Simulation summary

Calculations on monoclinic F4 Mo1 O2 Tl2 (Cm, #8) with r²SCAN yield a theoretical band gap of 3.27 eV.
With r²SCAN, we obtain for hexagonal intermetallic Y$_{3}$Sc$_{2}$In$_{3}$ (P6$_{3}$/mcm, #193) a degree of current spin polarization (negative when minority-spin dominated) of -25 %, a min. plasma freq. over all directions of 1.06 eV, a free-carrier plasma frequency along the direction where it is highest of 2.08 eV, a ρ$_{0λ}$ of 45.5 10⁻¹⁶ Ω m², a ρλ figure of merit along the optimum axis of 24.8 10⁻¹⁶ Ω m² and a highest ρλ among the transport axes of 78.0 10⁻¹⁶ Ω m².
Calculations on Na2BiO2I (C2/c) with a learned potential, which relaxed it where DFT didn't yield a MLIP-optimized volume of 23.82 Å³ per atom, a MLIP formation energy of the MLIP-relaxed structure of -1.400 eV atom⁻¹ and an energy relative to competing phases after MLIP-only relaxation of 67 meV atom⁻¹.
With an optimally tuned hybrid with spin-orbit coupling, we obtain for tetragonal Br4 Hg1 I2 Tl4 (P4/mnc, #128) a theoretical band gap of 2.98 eV.